Computed values

Tl2UO2(PO4)2 (P-1) by r²SCAN -> per-atom electron population of the occupied U(5f) states 2.6, mean energy of the filled uranium 5f states measured from the valence band edge -1.82 eV, per-atom electron population of the occupied P(3p) states 1.1, mean energy of the filled phosphorus 3p states measured from the valence band edge -5.05 eV, per-atom electron population of the occupied O(2p) states 4.8, mean energy of the filled oxygen 2p states measured from the valence band edge -2.75 eV
Fe6ZnGe (P-6m2) by r²SCAN -> per-atom electron population of the occupied Ge(4p) states 3.4, germanium 4p band centre (filled states only, Fermi level at zero) -4.39 eV
Ca-In-Bi compound Ca4InBi (P4/mmm) by r²SCAN -> per-atom electron population of the occupied In(5s) states 1.6, indium 5s band centre (filled states only, Fermi level at zero) -5.14 eV, per-atom electron population of the occupied In(5p) states 4.2, indium 5p band centre (filled states only, Fermi level at zero) -0.76 eV, per-atom electron population of the occupied Bi(6s) states 1.8, bismuth 6s band centre (filled states only, Fermi level at zero) -10.97 eV
Ag3Cl8 (C2/m) by r2SCAN+rVV10 -> per-atom electron population of the occupied Ag(4d) states 9.5, silver 4d band centre (filled states only, Fermi level at zero) -3.73 eV, per-atom electron population of the occupied Cl(3p) states 5.3, chlorine 3p band centre (filled states only, Fermi level at zero) -2.88 eV
nickel indium antimonide (Ni5InSb) (P4/mmm) by r²SCAN -> per-atom electron population of the occupied Sb(5s) states 1.6, antimony 5s band centre (filled states only, Fermi level at zero) -10.46 eV, per-atom electron population of the occupied Sb(5p) states 3.7, antimony 5p band centre (filled states only, Fermi level at zero) -4.23 eV
RbZn2(HPO4)(PO4) (P-1) by r²SCAN -> per-atom electron population of the occupied Rb(4p) states 6.0, mean energy of the filled rubidium 4p states measured from the valence band edge -8.28 eV, per-atom electron population of the occupied Zn(3d) states 9.9, mean energy of the filled zinc 3d states measured from the valence band edge -3.81 eV, per-atom electron population of the occupied H(1s) states 0.4, mean energy of the filled hydrogen 1s states measured from the valence band edge -7.96 eV
CaNi2Fe(PO4)3 (Imma) by r2SCAN+U -> per-atom electron population of the occupied Ni(3d) states 8.2, mean energy of the filled nickel 3d states measured from the valence band edge -2.42 eV, per-atom electron population of the occupied Fe(3d) states 5.6, mean energy of the filled iron 3d states measured from the valence band edge -6.01 eV, per-atom electron population of the occupied P(3p) states 1.0, mean energy of the filled phosphorus 3p states measured from the valence band edge -5.55 eV
elpasolite K2LiScF6 (Fm-3m) by r²SCAN -> per-atom electron population of the occupied K(3p) states 6.0, mean energy of the filled potassium 3p states measured from the valence band edge -9.32 eV, per-atom electron population of the occupied Sc(3d) states 1.1, mean energy of the filled scandium 3d states measured from the valence band edge -1.76 eV, per-atom electron population of the occupied F(2p) states 5.7, mean energy of the filled fluorine 2p states measured from the valence band edge -1.06 eV